Computed values

| compound | space group | method | result |
|---|---|---|---|
| C$_{14}$H$_{14}$N$_{4}$O$_{4}$ | P$\bar{1}$ | r2SCAN+rVV10 | average partial charge on carbon by Bader partitioning 0.45 e; average partial charge on hydrogen by Bader partitioning 0.17 e; average partial charge on oxygen by Bader partitioning -1.25 e; average partial charge on nitrogen by Bader partitioning -0.90 e |
| Y$_{11}$Ni$_{4}$In$_{9}$ | Cmmm | r2SCAN | average partial charge on yttrium by Bader partitioning 1.48 e; average partial charge on nickel by Bader partitioning -1.43 e; average partial charge on indium by Bader partitioning -1.18 e |